HfCp(NMe2)3 adsorbed on hydroxylated monoclinic ZrO2(-111), with 4.5 bridging OH per nm², coverage 0.75 per nm², reacted: HfC11H24N3 (with H from the surface, on O); ωB97M-V//r²SCAN+rVV10 (remark: not checked against measurements; other products may be lower); reactive adsorption energy from the gas (negative if exothermic): -2.03 eV
NF₃ adsorbed on the Ir(111)(2×2)-O surface with O in fcc hollows at 1/4 ML, coverage 0.98 per nm², reacted: split into NO (with O from the surface, unbound) and 3 × F (on Ir), 3 F-N bonds opened; r²SCAN+rVV10 (remark: not checked against measurements; other products may be lower); reactive adsorption energy from the gas (negative if exothermic): -3.67 eV
TiCl₄ adsorbed on the Ru(0001)(2×2)-O surface with O in hcp hollows at 1/4 ML, coverage 0.99 per nm², reacted: split into TiCl3 (on O and Ru) and Cl (on Ru), 1 Ti-Cl bond opened; rev-vdW-DF2 (remark: not checked against measurements; other products may be lower); reactive adsorption energy from the gas (negative if exothermic): -3.04 eV
Ta(NMe2)5 adsorbed on TiN(111), with a full layer of O in the places of the next N, and H on one O in three, coverage 0.62 per nm², reacted: TaC10H31N5 (with H from the surface, unbound); vdW-DF2 (remark: not checked against measurements; an idealized termination; other products may be lower); reactive adsorption energy from the gas (negative if exothermic): -1.25 eV
InMe3 adsorbed on Ge(100)-(2×1), with one H on each dimer atom, coverage 0.78 per nm², reacted: split into InC2H6 (on Ge) and CH3 (on Ge), 1 In-C bond opened; RPBE-D3//r²SCAN+rVV10 (remark: not checked against measurements; other products may be lower); reactive adsorption energy from the gas (negative if exothermic): -0.80 eV
SiH₂I₂ adsorbed on the clean C54 TiSi₂(001) surface, coverage 0.64 per nm², reacted: split into SiH2 (on Si and Ti) and 2 × I (on Ti), 2 I-Si bonds opened; optB88-vdW (remark: not checked against measurements; the thin slab distorts; the surface is metastable, as it has a lower form; other products may be lower); reactive adsorption energy from the gas (negative if exothermic): -3.79 eV
hexafluorobutadiene adsorbed on bare RuAl(110), coverage 1.00 per nm², reacted: split into 3 × F (on Al and Ru) and C4F3 (on Al and Ru), 3 C-F bonds opened; r²SCAN+rVV10 (remark: this method missed its lab check; other products may be lower); reactive adsorption energy from the gas (negative if exothermic): -6.18 eV
RuO₄ on unpassivated, bare Ta(110), coverage 0.81 per nm², reacted: split into RuO (on Ta) and 3 × O (on Ta), 3 Ru-O bonds opened; vdW-DF2 (remark: the same calculation in r2SCAN+rVV10 missed its lab check); reactive adsorption energy from the gas (negative if exothermic): -14.62 eV
SiMe3Cl adsorbed on fluorinated β-Ga2O3(010), with 2.9 terminal F and 8.7 bridging F per nm², coverage 0.73 per nm², reacted: split into SiC3H9 (on F) and Cl (on Ga), 1 Si-Cl bond opened; r²SCAN+rVV10 (remark: not checked against measurements; the surface is metastable, as it has a lower form; other products may be lower); reactive adsorption energy from the gas (negative if exothermic): -1.94 eV
CO2 adsorbed on amorphous SiO2 with 4.1 Si-CH3 per nm², coverage 0.69 per nm², reacted: C2H3O2 (with CH3 from the surface, on Si); HSE06-D3//r²SCAN+rVV10 (remark: not checked against measurements; one small patch, and a learned potential made the glass; other products may be lower); reactive adsorption energy from the gas (negative if exothermic): -0.80 eV
HI adsorbed on bare Co(0001), coverage 1.19 per nm², reacted: split into I (on Co) and H (on Co), 1 I-H bond opened; vdW-DF2 (remark: the same calculation in r2SCAN+rVV10 missed its lab check; other products may be lower); reactive adsorption energy from the gas (negative if exothermic): -1.91 eV
atomic N adsorbed on aminated monoclinic HfO2(001), with 3.8 bridging NH2 and 3.8 bridging OH per nm², coverage 0.95 per nm², reacted: N2H2 (with NH2 from the surface, on Hf); ωB97M-V//r²SCAN+rVV10 (remark: not checked against measurements; the surface is metastable, as it has a lower form; other products may be lower); reactive adsorption energy from the gas (negative if exothermic): -2.67 eV